Q: What does GGA-PBEsol give for Sn3SiO8 (space group P2, #3)?
A: The ΔE_mix vs. Pbcn SnO2 and Pbcn SiO2 is 57.83 meV per atom.

Q: What does GGA-PBEsol give for SnSiO4 (space group Pnc2, #30) (remark: doubtful: the cell and its end members may not have kept one structure)?
A: The ΔE_mix vs. Pbcn SnO2 and Pbcn SiO2 is 98.04 meV per atom.

Task: estimate the PBE+D3 result for SnSi3O8 (space group P2, #3) (remark: doubtful: it includes the strain energy of another functional's geometry).
Answer: ΔE_mix vs. Pbcn SnO2 and Pbcn SiO2 83.51 meV per atom